Simulation summary

DD-r2SCAN predicts that the point defect As_Al in α-aluminum(III) oxide (R3̄c, no. 167) (net spin 1 μB at charge +1 and 0 μB at charge 0) (remark: one charge is never the lowest (negative U)) has a mass-weighted displacement ΔQ between the charge states (+1/0) of 1.49 amu^½ Å and a largest displacement of an atom between the charge states (+1/0) of 0.14 Å. r²SCAN gives N_O-Hᵢ in bixbyite diindium trioxide (net spin 0 μB at charge +2 and 1 μB at charge +1, in a metastable form at charge +2) (remark: one charge is never the lowest (negative U)) a mass-weighted displacement ΔQ between the charge states (+2/+1) of 5.41 amu^½ Å and a largest displacement of an atom between the charge states (+2/+1) of 0.82 Å. HSE06 predicts that S_C-V_Si in 4H-carborundum (on the hexagonal site of Si and the quasi-cubic site of C, net spin 1 μB at charge +1 and 2 μB at charge 0) (remark: the spin is unsure; may be a broken-symmetry spin state) has a mass-weighted displacement ΔQ between the charge states (+1/0) of 0.87 amu^½ Å and a largest displacement of an atom between the charge states (+1/0) of 0.12 Å. DD-r2SCAN predicts that the point defect Se_C in diamond (carbon) (net spin 0 μB at charge +2 and 1 μB at charge +1) has a mass-weighted displacement ΔQ between the charge states (+2/+1) of 1.56 amu^½ Å and a largest displacement of an atom between the charge states (+2/+1) of 0.15 Å. HISS gives Au on Si's site in zinc-blende SiGe (F-43m) (an ordered alloy, net spin 2 μB at charge +1 and 1 μB at charge 0) (remark: the spin is unsure) a mass-weighted displacement ΔQ between the charge states (+1/0) of 3.70 amu^½ Å and a largest displacement of an atom between the charge states (+1/0) of 0.18 Å. HSE06 gives an O vacancy near the interface of SiO₂ on Si₀.₂₅Ge₀.₇₅(001) at its own lattice constant (2.9 Å into the amorphous SiO2 from interface 2, at a site bonded to 2 Si) (remark: one site in one model; one charge is only metastable; this method missed its lab check; includes rebonding) a mass-weighted displacement ΔQ between the charge states (+2/+1) of 8.5 amu^½ Å. HSE06 gives interstitial carbon close to the interface of Al₂O₃ with the (0001) face of 4H-SiC (0.6 Å into the amorphous Al2O3 from interface 2, the C face, (000-1), of 4H-SiC against Al2O3, bonded to 1 C + 1 O at charge +2, bonded to 1 Al + 1 C + 1 O at charge -4) (remark: one site in one model; includes a wider rearrangement of the stack; not converged with the cell's size; this method missed its lab check; includes rebonding) a mass-weighted displacement ΔQ between the charge states (0/-4) of 22.2 amu^½ Å. r²SCAN predicts that Te_Si-Oᵢ in c-elemental silicon (net spin 1 μB at charge +1 and 0 μB at charge 0) (remark: depends on the cell's size) has a mass-weighted displacement ΔQ between the charge states (+1/0) of 0.42 amu^½ Å and a largest displacement of an atom between the charge states (+1/0) of 0.04 Å. DD-r2SCAN gives Zr on Si's site next to a vacancy of O in alpha-quartz SiO2 (P3221) (net spin 1 μB at charge +1 and 0 μB at charge 0) (remark: one charge is never the lowest (negative U)) a mass-weighted displacement ΔQ between the charge states (+1/0) of 2.50 amu^½ Å and a largest displacement of an atom between the charge states (+1/0) of 0.30 Å. HSE06 predicts that the point defect Co_Y in C-type yttrium sesquioxide (on the Y site with 6 O neighbours at a mean 2.28 Å, net spin 6 μB at charge +2 and 5 μB at charge +1, in a metastable form at charge +1) (remark: the same atoms are lower as another defect; the spin is unsure) has a mass-weighted displacement ΔQ between the charge states (+2/+1) of 2.61 amu^½ Å and a largest displacement of an atom between the charge states (+2/+1) of 0.15 Å. DD-r2SCAN gives the point defect In_Hf in o-hafnium(IV) oxide (Pca2₁, no. 29) (net spin 2 μB at charge +1 and 1 μB at charge 0) (remark: the same atoms are lower as another defect) a mass-weighted displacement ΔQ between the charge states (+1/0) of 3.35 amu^½ Å and a largest displacement of an atom between the charge states (+1/0) of 0.16 Å. r²SCAN gives the point defect Ti_Hf in ordered Hf₀.₅Zr₀.₅O₂ (Pc, no. 7) (net spin 0 μB at charge 0 and 1 μB at charge -1) a mass-weighted displacement ΔQ between the charge states (0/-1) of 1.66 amu^½ Å and a largest displacement of an atom between the charge states (0/-1) of 0.15 Å. DD-r2SCAN predicts that Li_Ga-V_O in β-gallium sesquioxide (C2/m, no. 12) (on the Ga site with 6 O neighbours at a mean 2.00 Å and the O site with 3 Ga neighbours at a mean 1.87 Å, net spin 1 μB at charge -1 and 0 μB at charge -2, in a metastable form at charge -1) (remark: one charge is never the lowest (negative U)) has a mass-weighted displacement ΔQ between the charge states (-1/-2) of 3.41 amu^½ Å and a largest displacement of an atom between the charge states (-1/-2) of 0.25 Å. HSE06 gives the point defect V_B in h-boron nitride (P6₃/mmc, no. 194) (net spin 1 μB at charge 0 and 2 μB at charge -1) (remark: may be a broken-symmetry spin state) a mass-weighted displacement ΔQ between the charge states (0/-1) of 0.80 amu^½ Å and a largest displacement of an atom between the charge states (0/-1) of 0.10 Å. r²SCAN gives Al on Si's site next to Si on N's site in beta-Si3N4 (P63/m) (on the N site with 3 Si neighbours at a mean 1.73 Å, net spin 0 μB at charge +2 and 1 μB at charge +1) (remark: it has rearranged away from the named sites; one charge is never the lowest (negative U)) a mass-weighted displacement ΔQ between the charge states (+2/+1) of 4.43 amu^½ Å and a largest displacement of an atom between the charge states (+2/+1) of 0.55 Å. DD-r2SCAN predicts that Ge_Ga-V_Ga in α-gallium mononitride (net spin 3 μB at charge +1 and 2 μB at charge 0) (remark: the spin is unsure) has a mass-weighted displacement ΔQ between the charge states (+1/0) of 1.82 amu^½ Å and a largest displacement of an atom between the charge states (+1/0) of 0.16 Å.